At the rev-vdW-DF2 level, the band of the bend of OH bonded to two Hf (the 3rd highest in wavenumber of 4 such; one mode per cell) at the reacting site after the step O-H* + SiCl4 → O-SiCl3* + HCl on hydroxylated monoclinic HfO2(-111), with 2.3 terminal OH and 2.3 bridging OH per nm² (1.3 nm² cell) (remark: such values missed their lab check in r2SCAN+rVV10; the product may have lower forms; less sure, as it couples to atoms that were held) shows a harmonic wavenumber of 837 cm-1.
At the DD-PBE0 on HSE06 geometries level, a defect pair of a C dopant on an O site and a Sn dopant on a Ga site in beta-Ga2O3 (charge 0, spin 1/2, on the Ga site with 6 O at a mean 2.00 Å and the O site with 3 Ga at a mean 1.87 Å, about Cs symmetry, nucleus: Ga with 3 O at 1.86 to 1.89 Å and 1 C at 1.87 Å, 1.87 Å from the atom with the most spin, mean of 2 alike) (remark: this charge is never the stable one; the isotropic part lacks core polarization) shows an isotropic ⁶⁹Ga hyperfine coupling a of -171 MHz and an axial ⁶⁹Ga hyperfine coupling b (A∥ = a + 2b) of 5.72 MHz.
According to harmonic transition-state theory on rev-vdW-DF2, I loss from adsorbed AlI3 to give AlI2* and I* on the Al/Ir termination of IrAl(110) after preadsorption of 9.8 F atoms nm⁻² (1.02 nm² of surface per periodic cell) (remark: this method missed its lab check on clean surfaces' barriers; the surface itself rearranges; the layer rearranges into a higher form than its reference, and a lower one may exist; an adsorbate has partly split; it may split as it lands; a ligand has nearly left the adsorbed molecule; the layer has a lower arrangement that the search missed; the barrier may be too high, as the path starts above the reactants' lowest state; the saddle has no imaginary mode on a rigid slab; the search may have missed a lower arrangement of the layer; may include a further rebuilding of the surface; may be too fast, as any rise to the separated fragments isn't counted) has a log10 of the forward rate constant in s⁻¹ (200 °C) of 7.6, a log10 of the forward rate constant in s⁻¹ (300 °C) of 8.3 and a log10 of the forward rate constant in s⁻¹ (400 °C) of 8.9.
According to TASK, an N vacancy with added 2 H near the interface of Si3N4 on Si(001) (0.3 Å into the amorphous Si3N4 from interface 1) (remark: one site in one model; one charge is only metastable; the glass itself may hold the carrier; the passivant doesn't stay bonded at the defect; a nearby site is lower; a lower state of another sort isn't counted; includes a wider rearrangement of the stack; the same calculation in HSE06 missed its lab check) has a transition level above valence band of Si (0/-1) of -0.49 eV.
According to HSE06 + one-dimensional multiphonon theory, a defect pair of substitutional Se and substitutional Te in diamond cubic Si in Fd-3m, cubic (total spin moment of 1 μB in the +1 charge state and 0 μB in the 0 charge state) (remark: depends on the cell's size; from an extrapolated curve; other routes probably dominate; such values missed their lab check badly, and real capture can be far faster) has a direct multiphonon capture cross-section at 300 K (electron capture at charge +1) of 4.3e-15 cm², a direct multiphonon capture cross-section at 150 K (electron capture at charge +1) of 2.1e-15 cm², a direct multiphonon capture cross-section at 450 K (electron capture at charge +1) of 6.9e-15 cm², a direct multiphonon capture coefficient at 300 K (electron capture at charge +1) of 9e-08 cm³/s and an activation energy of the capture cross-section near 300 K (electron capture at charge +1) of 0.03 eV.
According to transition-state theory on HSE06-D3(BJ)//r2SCAN+rVV10, the reaction SiH2Cl* → SiHCl* + H* (decomposition of an adsorbed fragment; the group's H moves to a surface Ge atom that is three or more bonds from its site, and its Si atom bonds to a surface Ge atom that is two bonds from its site) at the two atoms of one dimer (Ge-SiH2Cl and Ge-Cl) on (001)-(2×1) surface of Ge, clean away from the reaction site (cell cross-section 2.56 nm² parallel to the surface) (remark: r2SCAN+rVV10 missed its lab check on barriers; a higher saddle may lie on the way; a state with two lone dangling bonds may have a lower, spin-polarized form; other bonds change too; the reference surface relaxed to a lower form) has a log10 of the rate constant of crossing the barrier in s⁻¹ (300 °C) of 0.6, a log10 of the rate constant of crossing the barrier in s⁻¹ (400 °C) of 2.4 and a log10 of the rate constant of crossing the barrier in s⁻¹ (500 °C) of 3.7.
At the RPBE//rev-vdW-DF2 level, the reaction Rh(C2H4)2(acac)* → Rh(C2H4)(acac)* + C2H4* on Rh(111) precovered with 15.9 Zn per nm² (1.57 nm² cell, acac: acetylacetonate) (remark: it binds differently on the clean surface; the clean surface's value is doubtful) shows an energy of the transition state less that on the clean surface, both relative to the gas of 0.76 eV.
According to LAK on r2SCAN geometries, a Zn atom (bonded to 5 O; 3.00 Å from the defect) at an O vacancy (charge +2; the missing O was bonded to 2 In and 1 Zn; nearest metals Zn at 2.3 Å, In at 2.3 Å, In at 2.5 Å, Zn at 3.0 Å and Zn at 3.1 Å) in In-Zn-O in the amorphous phase (In:Zn at. ratio 5:1) (remark: such values missed their lab check; a learned potential made the glass) has a quadrupole coupling C_Q of ⁶⁷Zn of -17.9 MHz.
At the r2SCAN ΔSCF on r2SCAN+rVV10 geometries level, a surface O atom (bonded to Ga and In, and to In of the adsorbate; 2.0 Å below the adsorbate-free surface's top heavy atom; one of 2 alike) beside the adsorbed product of the step O-InCl2* + H2O → O-InCl(OH)* + HCl (earlier: InCl3 monomer binds at O-H and loses Cl as HCl) on amorphous InGaZnO4 with 6.9 OH per nm² (coverage 0.86 per nm²) (remark: its lab check passed, but had no case like this; one small patch, and a learned potential made the glass; the surface is metastable, as it has a lower form; the product may have lower forms) shows a core-level O 1s binding energy (from the vacuum level of the adsorbate-free surface, calibrated to one measured line) of 535.01 eV, a core-level O 1s binding-energy shift (relative to the substrate's own line) of 0.47 eV, an initial-state part of the O 1s shift (relative to the substrate's own line) of 0.29 eV and a final-state (screening) part of the O 1s shift (relative to the substrate's own line) of 0.18 eV.
At the rev-vdW-DF2 level, an ordered monolayer of the amine C8H19N (R-NH2 → RNH2*, R = octyl) on adsorbate-free Au(111) surface (molecular coverage 4.58 nm⁻², 1 per periodic cell) (remark: this kind of calculation missed its lab check; without the herringbone reconstruction) shows a monolayer thickness (from the uncoated surface's top atom to the molecules', not counting H) of 10.8 Å.
At the LAK ΔSCF on r2SCAN geometries level, an O atom (neighbours Zn at 1.96 Å (which has 5 O), Zn at 2.06 Å (4 O), In at 2.17 Å (5 O), In at 2.31 Å (5 O)) in amorphous In-Ga-Zn oxide (In:Ga:Zn = 2:1:3) (defect-free, quenched sample 7) (remark: not checked against measurements; a learned potential made the glass) shows a core-level O 1s binding-energy shift (relative to its element's mean in the defect-free film) of 0.19 eV.
At the DD-RSH-CAM level, a B dopant on a Se site in antimonselite (Sb2Se3) (Wyckoff 4c, CN = 5 (Sb), d_avg = 3.00 Å) (remark: a lower state may be missing) shows a highest stable charge of 5 e.
At the HSE06-D3(BJ)//r2SCAN+rVV10 with a CCSD(T) cluster correction level, the etch step (*O)3SiF + HF(g) + HF(g) → (*O)2SiF2 + *OH + HF(g) (HF breaking the Si-O back bond, with a second HF as the proton's relay) on α-cristobalite SiO2(101) with 4.9 NH2 per nm² (computational cell spanning 1.63 nm² in the surface plane) (remark: not checked against measurements; the surface is metastable, as it has a lower form) shows a co-adsorption energy of both molecules before reaction (negative if bound) of -1.05 eV, a reaction energy (from the separated reactants to the separated products) of 0.33 eV and a reaction energy (from the separated reactants to the adsorbed products, before desorption) of -0.20 eV.
At the rev-vdW-DF2 with HSE06 band edges level, an Ir dopant on an Al site in zincblende AlP (chemical potentials referenced to the elemental phases) (remark: not checked against measurements) shows a formation energy with Fermi level in mid gap of 2.75 eV and a most stable charge with Fermi level in mid gap of 0.00 e.
According to DD-RSH-CAM, a C dopant on a Zr site in ordered Hf0.5Zr0.5O2 in P21, monoclinic (ordered phase of the alloy) (remark: this charge state isn't settled) has a distance from the C atom to its nearest neighbour, O (charge +4) of 1.23 Å and a displacement of the C atom from the lattice site (charge +4) of 1.17 Å.
At the rev-vdW-DF2 level, RhCl(CO) adsorbed on the mixed aluminum/rhodium-terminated (110) face of RhAl already covered with 4.0 chlorine atoms per square nanometer (1.01 nm² of surface per periodic cell) (remark: this method missed its lab check on clean surfaces; the layer rearranges into a higher form than its reference, and a lower one may exist) shows a formation energy (against Rh(s), CH4(g), H2O(g), HCl(g) and H2(g)) of 0.39 eV and a change in adsorption energy from the clean surface (positive if weaker) of 0.24 eV.
At the RPBE//rev-vdW-DF2 level, the reaction 1/2 [RuCl2(CO)3]2(g) + 5/3 Al(C2H5)3(g) → RuAl(s) + 2/3 AlCl3(g) + 5 C2H4(g) + 3 CO(g) + 5/2 H2(g) (remark: this method missed its lab check, putting depositions too far uphill) shows an electronic reaction energy of 3.31 eV, a reaction free energy with each gas at 1 bar (200 °C) of -3.38 eV, a reaction free energy with each gas at 1 bar (300 °C) of -4.58 eV and a reaction free energy with each gas at 1 bar (400 °C) of -5.77 eV.
According to harmonic transition-state theory on optB88-vdW//rev-vdW-DF2, the reaction Ni(tmeda)Cl2* → Ni(CH3N(CH2)CH2CH2N(CH3)CH3)Cl2* + H* on Ni/Si-terminated NiSi(111) precovered with 3.9 I per nm² (1.54 nm² cell, tmeda: tetramethylethylenediamine) (remark: the same calculation in rev-vdW-DF2 missed its lab check on clean surfaces' barriers; the barrier may be too high, as the path starts above the reactants' lowest state; the barrier may be too low, as DFT didn't follow the whole path; any barrier to entering the layer is left out; may be too fast, as any rise to the separated fragments isn't counted) has a log10 of the reaction probability per collision from the gas (300 °C, if the layer doesn't block it) of -4.6.
According to DFT (r2SCAN), a defect pair of a F dopant on a C site and Si on the C site in 4H-SiC in P63mc, hexagonal (4H polytype, -1 charge state, C1 symmetry) (remark: the structure may be metastable in r2SCAN) has a bond length F-Si (at the defect) of 1.596 Å and a net spin moment of 0 μB.
According to r2SCAN with semicore states, an O atom (bonded to 3 Ga at 1.84 to 1.89 Å) in Ga-Zn-O in the amorphous phase (Ga:Zn at. ratio 5:1) (non-defective cell, melt-quench realization 4) (remark: such values missed their lab check; a learned potential made the glass) has a quadrupole coupling C_Q of ¹⁷O of 5.55 MHz.
According to HSE06 on r2SCAN+rVV10 geometries, Hf0.5Zr0.5O2:Sn (6.25 cat%) in the monoclinic P21/c phase (on a (111) polar-phase template at -2% epitaxial strain, in its own energetically favored orientation, one Hf15Zr15Sn2O64 quasirandom configuration) (remark: not checked against measurements; the monoclinic phase is strongly distorted) has a calculated band gap (counting any defect levels) of 5.76 eV.
According to optB88-vdW//rev-vdW-DF2, SiH2Cl2 adsorbed on I-precovered (6.5 nm⁻²) Si-terminated TaSi2(10-12) (1.53 nm² of surface per periodic cell) (remark: the same calculation in rev-vdW-DF2 missed its lab check on clean surfaces; the surface itself rearranges; an adsorbed state may be short-lived; it may split as it lands; the search may have missed a lower arrangement of the layer) has an adsorption energy (negative if bound) of -0.42 eV.
According to LAK on r2SCAN geometries, a Ga atom (bonded to 4 O at 1.82 to 1.91 Å) in amorphous phase of In-Ga-Zn-O with 1:2:1 cation stoichiometry (non-defective cell, melt-quench realization 5) (remark: such values missed their lab check; a learned potential made the glass) has a quadrupole coupling C_Q of ⁷¹Ga of 11.8 MHz.
At the rev-vdW-DF2 level, a single Na adatom on clean InAs(110) (remark: the same calculation in r2SCAN+rVV10 missed its lab check on metal adatoms) shows an adsorption energy from the free atom (negative if bound) of -1.469 eV.
According to HSE06-D3(BJ)//r2SCAN+rVV10, the reaction In(dmae)* + F* + Hdmae(g) → In(dmae)2* + HF(g) (dmae = 2-dimethylaminoethoxide) at a top In atom (originally bonded to 6 F) on InF3(01-12) (1.17 nm² cell) (remark: not checked against measurements) has a reaction energy of the ligand's uptake of -0.43 eV.
According to RPBE//rev-vdW-DF2, Ni(dmap)2 adsorbed on Al/Ni-terminated NiAl(110) precovered with 4.9 C2H5 per nm² (1.64 nm² cell, dmap: 1-dimethylamino-2-propoxide) (remark: the same calculation in rev-vdW-DF2 missed its lab check on clean surfaces; it binds differently on the clean surface) has a change in adsorption energy from the clean surface (positive if weaker) of 0.60 eV.
At the PBE0-D3(BJ)/SMD//B3LYP-D4 with no outer waters and a literature proton hydration energy level, the loss of H⁺ from the neutral complex [Au(C5H7O2)(H2O)] to give [Au(C5H7O2)(OH)]⁻ in water (ligand, in any protonation state: acetylacetonate) (remark: the same calculation in ωB97M-V/SMD missed its lab check; the method's mean absolute error on like measurements is 4.1 log units) shows a pKa at 25 °C of 8.8.
According to DFT (r2SCAN), α-Ga2O3 (R-3c) with Nb on 3.12% of the Ga sites (1.3×10²¹ cm⁻³) (periodic array of neutral dopants, at the undoped r2SCAN lattice, no spin-orbit coupling) (remark: the same calculation in HSE06 missed its lab check; dopant states pin the Fermi level, so the carrier count is an estimate) has an optical effective mass along c (undoped host with as many electrons in rigid bands) of 0.308 m_e and an optical effective mass perpendicular to c (undoped host with as many electrons in rigid bands) of 0.299 m_e.
According to r2SCAN+rVV10//rev-vdW-DF2, NH3 adsorbed on the Ir(111) surface with 1.2 preadsorbed Cp ligands per nm² (1.61 nm² of surface per periodic cell) (remark: the same calculation in rev-vdW-DF2 missed its lab check on clean surfaces) has an adsorption energy (negative if bound) of -1.19 eV.
According to CCSD(T)//ωB97X-D3(BJ), the gas-phase ion-pair formation e⁻ + HiPr-fmd → CH3CHNCHNHCH(CH3)2⁺ + CH3⁻ + e⁻ (parent molecule: N,N'-diisopropylformamidine) (remark: not checked against measurements) has a thermochemical threshold energy at 0 K of 8.77 eV.
According to hybrid DFT (HSE06), interstitial-type In defect near the boundary of non-crystalline Al2O3 on non-crystalline InGa3Zn2O8 (2.8 Å into the amorphous InGa3Zn2O8 from interface 1, bonded to 6 O at charge +3, bonded to 1 Ga + 3 O at charge +1) (remark: one site in one model; a metastable level; the glass itself may hold the carrier; this method missed its lab check) has a transition level above valence band of amorphous InGa3Zn2O8 (+2/+1) of 2.53 eV, a transition level below conduction band of amorphous InGa3Zn2O8 (+2/+1) of 0.33 eV, a transition level above valence band of amorphous Al2O3 (+2/+1) of 2.29 eV and a transition level below conduction band of amorphous Al2O3 (+2/+1) of 3.15 eV.
According to PBE0-D3(BJ)/SMD//B3LYP-D4 with no outer waters, the aqueous conversion of [Ta(C2O4)2(OH)2(H2O)]⁻ (pentagonal bipyramidal, singlet, ligand bound by 4 carboxyl O) to [Ta(C2HO4)(C2O4)(OH)3]⁻ (octahedral, singlet, ligand bound by 3 carboxyl O, protonated at carboxyl O) (balanced by liquid water; ligand, in any protonation state: oxalate) (remark: not checked against measurements) has a standard Gibbs energy change at 25 °C of 9.9 kJ/mol.